DFT results

Task: estimate the PET-OMat-S (machine-learned potential) result for the neutral Ni_Si defect (9-fold site) in Ni2MoSi3 in Pmc2_1 (24-atom supercell, referenced to the pure elements).
Answer: formation enthalpy 1.98 eV

Q: What does PBEsol give for PtMo(1 1 0) surface in Pmma (film thickness 5.8 Å)?
A: The near-Fermi-level density of states (DOS, window half-width ≈ 0.2 eV) is 1.250 states/eV per atom.

Q: What does r2SCAN+D3(BJ) give for an isolated sheet of SnTiSe2Te2 in P2/m (1L) (remark: doubtful)?
A: The work function φ is 5.46 eV.

Q: What does HSE12 give for Ag6Pt5(0 0 1) surface in C2/m (film thickness 13.3 Å)?
A: The theoretical VBM–CBM gap is 0.00 eV.

Task: estimate the MACE-MPA-0 (machine-learned potential) result for the Hf_Lu defect in AlPtLu in Pnma (substitution level 1/8).
Answer: substitution energy E_sub 0.63 eV

Task: estimate the r2SCAN result for Ga4CuAg(1 0 1) surface in P4/mmm (film thickness 6.8 Å) (remark: doubtful: the cells may differ in a second way, such as a distortion that only some of them made, so their differences needn't come from the stated change).
Answer: work function φ 4.32 eV

Q: What does PBEsol give for MoZr2Si6 in C222?
A: The near-Fermi-level density of states (DOS, window half-width ≈ 0.4 eV) is 0.288 states/eV per atom.

Task: estimate the rVV10 result for the Cl_Se defect in Hg2CdS2Se in C2 (substitution level 1/4).
Answer: substitution energy E_sub -0.14 eV

Task: estimate the r2SCAN result for Sc2AsS(11-20) surface in R-3m (film thickness 3.7 Å).
Answer: mean nearest-neighbor separation 2.490 Å, extent of the slab's atomic coordinates along the surface normal 2.477 Å and minimum interatomic distance 2.462 Å

Q: What does SOGGA give for In2PdSc in C2/m?
A: The near-Fermi-level density of states (DOS, window half-width ≈ 0.4 eV) is 0.589 states/eV per atom.

Task: estimate the PBEsol result for PtB(10-10) surface in P-3m1 (film thickness 8.0 Å).
Answer: surface energy σ 1.83 J m⁻²

Task: estimate the r2SCAN+SOC result for Al2Rh(10-10) surface in P-62m (film thickness 18.4 Å).
Answer: surface energy σ 1.86 J m⁻²